First-principles data

## rhombohedral Cd2Zn3SSe4 (R3m, no. 160), -1.5% biaxial strain in the (11-20) plane
HSE06 results
lattice parameter a: 4.081 angstrom
c lattice constant: 49.88 angstrom
mass density: 5.252 g/cm3
mean distance to the closest neighbouring atom: 2.449 angstrom
shortest S nearest-neighbour distance: 2.326 angstrom
longest S–neighbour distance in the first coordination sphere: 2.524 angstrom

## chalcopyrite CdSnSb2
r2SCAN results
lattice parameter a: 6.567 angstrom
c lattice constant: 12.98 angstrom
mass density: 5.634 g/cm3
mean distance to the closest neighbouring atom: 2.830 angstrom
mean Sn–neighbor distance (4 nearest neighbors): 2.837 angstrom